{"formula": "pristine rhodium (111) substrate", "case": "surface Rh atom (bonded to 9 Rh, and to Pt of the adsorbate; level with the adsorbate-free surface's top heavy atom; one of 2 alike) beside intact adsorbed Pt(MeCp)Me3, coverage 1.01 per nm²", "xc": "RPBE ΔSCF on r2SCAN+rVV10 geometries", "remark": "its lab check passed, but had no case like this; partly dissociated, with a bond stretched by over 18%", "Rh 3d5/2 binding energy (referenced to the Fermi level, calibrated to one measured line) [eV]": 306.73, "Rh 3d5/2 BE shift from the substrate signal [eV]": -0.49}